{"formula": "near-interface trivalent silicon (two Si back bonds, one O back bond), HfSiO4 on Si(001)", "case": "0.6 Å into the Si from interface 2, the lower (001) face of Si against HfSiO4, total charge 0, reaction: Si-Cl + H2O → Si-OH + HCl", "xc": "r²SCAN+rVV10", "remark": "one path at one site in one model; more than one step, with one saddle converged; not checked against measurements", "forward barrier [eV]": 1.57, "reverse barrier [eV]": 0.19}
{"formula": "amorphous In-Zn oxide (In:Zn = 2:1)", "case": "O atom (bonded to 3 In and 1 Zn at 2.10 to 2.30 Å), defect-free, quenched sample 7", "xc": "LAK on r²SCAN geometries", "remark": "such values missed their lab check; a learned potential made the glass", "quadrupole coupling C_Q of ¹⁷O [MHz]": 1.35}
{"formula": "alpha-quartz silica", "sg": "P3221, No. 154", "case": "gallium–copper defect pair (Ga(Si)–Cu(i)), ground-state structure at each charge state q", "xc": "DD-r²SCAN", "remark": "not checked against measurements", "lowest principal value of the elastic dipole (positive if it expands the crystal) (charge 0) [eV]": 2.7, "middle principal value of the elastic dipole (positive if it expands the crystal) (charge 0) [eV]": 4.0, "highest principal value of the elastic dipole (positive if it expands the crystal) (charge 0) [eV]": 7.6}
{"formula": "As-for-Si substitution at the B20 CoSi(001)‖Ti(0001) coincidence interface", "case": "areal solute density 1/1.15 nm⁻², commensurate 6:15 surface cells, θ = 0°, ε(Ti) = 3.4%, -0.5%", "xc": "r2SCAN meta-GGA", "remark": "not checked against measurements; an idealized interface, with no sites tried inside the Ti; the partner has distorted; r2SCAN probably overstates its magnetism; a lower structure may exist; a lower, rearranged form isn't counted; may not be fully relaxed; the host has moments that may be an artifact; the interface was relaxed in a higher electronic state; the conductor would break within itself first", "free-surface segregation energy from a substitutional site in bulk CoSi (negative if bound) (solute on the Ti fracture surface) [eV]": -1.76}
{"formula": "amorphous Al2O3 with 7.2 OH per nm²", "case": "W atom (in a molecule with no bond to the surface; bonded to 6 C) of intact adsorbed W(CO)6, coverage 0.90 per nm²", "xc": "HSE06 ΔSCF on r²SCAN+rVV10 geometries", "remark": "its lab check passed, but had no case like this; one small patch, and a learned potential made the glass; the surface is metastable, as it has a lower form; its calibration, in a metal, may not carry over; a bond of the surface opens; less sure for a transition metal in a compound", "core-level W 4f7/2 binding energy (from the vacuum level of the adsorbate-free surface, calibrated to one measured line) [eV]": 36.92}
{"formula": "V_O+H complex in a-InWO with In:W = 5:1", "case": "mean over sites, Fermi level at the conduction band minimum, against ½O2 and ½H2", "xc": "HSE06 hybrid DFT", "remark": "a learned potential made the glass; not checked against measurements; single trapped electrons weren't searched, and may be lower in hybrids; some of its traps are shallow in r2SCAN, and may ionise in a larger cell", "formation energy (charge -1) [eV]": 4.03}
{"formula": "vapor-phase conversion of TaH3F2 and BH3 into TaH4F and BH2F by exchange of ligands", "xc": "r²SCAN-D4//ωB97X-D3(BJ)", "remark": "not checked against measurements", "reaction enthalpy at 298 K [kJ/mol]": 90.4}
{"formula": "the gas-phase abstraction Rh(EtCp)(CO)2 + Cl → Rh(cyclo[C(CH2CH2)CHCHCHCH])(CO)2 + HCl", "xc": "transition-state theory with Eckart tunneling on PBE0-D3(BJ)//ωB97X-D3(BJ)", "remark": "not checked against measurements; the pair may be trapped as a complex", "log10 of the rate constant in cm³ molecule⁻¹ s⁻¹ (100 °C, high-pressure limit)": -9.4, "log10 of the rate constant in cm³ molecule⁻¹ s⁻¹ (200 °C, high-pressure limit)": -9.5, "log10 of the rate constant in cm³ molecule⁻¹ s⁻¹ (300 °C, high-pressure limit)": -9.7, "log10 of the rate constant in cm³ molecule⁻¹ s⁻¹ (400 °C, high-pressure limit)": -9.9}
{"formula": "a regular Hf-O bond near the interface of monoclinic HfO2(001) on amorphous SiO2", "case": "0.1 Å into the monoclinic HfO2 from interface 2, total charge 0, reaction: among the atoms of Hf-O + H2, a step that breaks Si-O and H-H and forms Si-H, Si-O and O-H", "xc": "HSE06 hybrid DFT", "remark": "one path at one site in one model; a more direct path may be much lower; not checked against measurements", "forward barrier [eV]": 2.18, "reverse barrier [eV]": 0.90}
{"formula": "the gas-phase dissociation Zr(GeH3)(NMe2)3 → Zr(NMe2)3 + GeH3", "xc": "r²SCAN-D4//ωB97X-D3(BJ)", "remark": "not checked against measurements", "bond dissociation energy at 0 K [eV]": 2.79}
{"formula": "amorphous In-Ga-O with In:Ga = 2:1", "case": "O atom (bonded to 2 In and 1 Ga; 2.72 Å from the defect) at an O vacancy holding one H (charge +1; as H on metal; the missing O was bonded to 2 In and 2 Ga; nearest metals Ga at 1.8 Å, In at 2.2 Å, Ga at 2.3 Å, In at 2.4 Å and Ga at 3.4 Å)", "xc": "HSE06 on r²SCAN geometries", "remark": "such values missed their lab check; a learned potential made the glass; the structure isn't a minimum in HSE06", "quadrupole coupling C_Q of ¹⁷O [MHz]": 5.43}
{"formula": "C", "sg": "Fd-3m", "case": "Be on C's site next to Mg on C's site, charge -2, atom: Be with 6 C at 1.61 to 1.95 Å and 1 Mg at 1.92 Å, part of the defect", "xc": "HSE06 ΔSCF on r²SCAN geometries", "remark": "such values missed their lab check, which had only other elements; one k-point can split like atoms by about 0.3 eV", "core-level Be 1s binding-energy shift (relative to Be on C's site at charge -2) [eV]": 4.38}
{"formula": "PZT 50/50", "sg": "R3m, No. 160", "case": "iron interstitial", "xc": "HSE06 hybrid DFT", "remark": "a lower state may be missing; this method missed its lab check on levels", "zero phonon line (electron capture at charge +3) [eV]": 2.12, "relaxation energy (electron capture at charge +3) [eV]": 1.30, "mean phonon energy (electron capture at charge +3) [meV]": 74, "lower bound on the Huang Rhys factor (electron capture at charge +3)": 17.6, "classical barrier to nonradiative capture (electron capture at charge +3) [eV]": 0.13, "emission peak if radiative (electron capture at charge +3) [eV]": 0.82}
{"formula": "CH3OH* → CH3O* + H* on ethylbenzene-precovered Mo(321) (1.2 molecules/nm²)", "case": "1.67 nm² cell, PhEt: ethylbenzene", "xc": "r²SCAN+rVV10//rev-vdW-DF2", "remark": "the same calculation in rev-vdW-DF2 missed its lab check on clean surfaces' barriers", "activation barrier from the adsorbed reactant [eV]": 0.28, "reverse activation barrier from the separately adsorbed products [eV]": 2.32}
{"formula": "amorphous In-Zn-O with In:Zn = 1:2", "case": "O atom (of a hydroxyl; neighbours Zn at 1.92 Å (which has 4 O), Zn at 2.02 Å (4 O), In at 2.34 Å (6 O); H at 1.031 Å; 1.03 Å from the defect) at interstitial H (charge +1; as a hydroxyl; nearest metals Zn at 2.3 Å, Zn at 2.4 Å, Zn at 2.5 Å, In at 2.6 Å and Zn at 2.7 Å)", "xc": "r²SCAN with a full core hole", "remark": "such values missed their lab check; a learned potential made the glass; includes a lasting rearrangement of the glass", "shift of the onset of the O K-edge absorption (relative to the same atom without the defect) [eV]": 1.54, "shift of the centroid of the O K-edge absorption (relative to the same atom without the defect) [eV]": 1.15}
{"formula": "amorphous 2:1:3 indium-gallium-zinc oxide", "case": "Zn atom (bonded to 4 O; to 5 O without the defect; 2.56 Å from the defect) at an O vacancy with one H 2.2 Å away (charge -1; as H on metal; the missing O was bonded to 1 Ga and 2 Zn; the metals nearest to the vacant site are In at 1.6 Å, In at 1.8 Å, Ga at 2.5 Å, Zn at 2.6 Å and Zn at 3.2 Å)", "xc": "LAK on r²SCAN geometries", "remark": "such values missed their lab check; a learned potential made the glass; the structure isn't a minimum in HSE06; metals trap two of the electrons, and in HSE06 such forms are almost never as stable as charge +1; includes a lasting rearrangement of the glass", "quadrupole coupling C_Q of ⁶⁷Zn [MHz]": 11.0}
{"formula": "wurtzite AlN", "sg": "P63mc", "case": "interstitial Au, charge +1", "xc": "r²SCAN + T-matrix", "remark": "not checked against measurements; the defect's scattering is probably a little low; a charged defect's resonance can depend on the cell's size; rough, as an atom is too loosely held to be harmonic", "lowest resonant phonon-scattering frequency (sharp or broad, from the scattering phase shifts) [THz]": 0.81}
{"formula": "F on O's site in amorphous In-Ga-Zn oxide (In:Ga:Zn = 10:1:1)", "case": "at an O site originally bonded to In at 2.07 Å, In at 2.10 Å, In at 2.16 Å", "xc": "r2SCAN meta-GGA", "remark": "a learned potential made the glass; not checked against measurements; one site in one model", "Fermi level, counted upwards from the conduction band minimum, at which the ion takes two electrons and parts into a neutral O vacancy and a distant ion (charge +1) [eV]": 1.09}
{"formula": "ZrSi2", "sg": "Cmcm", "case": "free-standing 0.83 nm diameter [100] nanowire, 12 atoms per repeat, as Zr4Si8", "xc": "PBEsol on rescaled r²SCAN geometries", "remark": "partly reconstructed from the ideal cut", "density of states at the Fermi level [states/(eV atom)]": 0.339}
{"formula": "cubic gallium arsenide", "case": "platinum hopping between interstitial positions, path: the lowest for long-range travel, charge 0", "xc": "DFT (PBEsol)", "migration barrier [eV]": 0.44}
{"formula": "C2H6 adsorbed on GaN(0001), with NH2 on three in four of the top Ga atoms and NH3 on the rest", "case": "coverage 0.95 per nm², intact", "xc": "r²SCAN+rVV10", "remark": "the slab has an unscreened polarization field", "net Bader charge on the adsorbate [e]": -0.01, "vacuum level shift on adsorption [eV]": 0.00}
{"formula": "(110)-oriented GaP with a clean surface", "case": "etch step COF2(g) → COF (on 1 P) + F (on 1 Ga) (COF2 breaking its C-F bond), periodic surface cell, 1.25 nm² in area", "xc": "HSE06-D3(BJ)//r²SCAN+rVV10", "remark": "not checked against measurements; the adsorbed state is a chemically bound adduct; the path starts from an adduct", "adsorption energy before reaction (negative if bound) [eV]": -0.60}
{"formula": "adsorbed CH3CH(CH3)OH on Rh(111) bearing 1.3 preadsorbed 1,1,1,5,5,5-hexafluoroacetylacetonate (hfac) groups per nm²", "case": "1.57 nm² cell, hfac: hexafluoroacetylacetonate", "xc": "rev-vdW-DF2", "remark": "this method missed its lab check on clean surfaces", "adsorption energy (negative if bound) [eV]": -1.34}
{"formula": "indium gallium zinc oxide", "sg": "R3m, No. 160", "case": "ordered structure model", "xc": "DFT (PBEsol)", "on-site force constant of Zn (stiffest direction) [eV/Å²]": 10.5}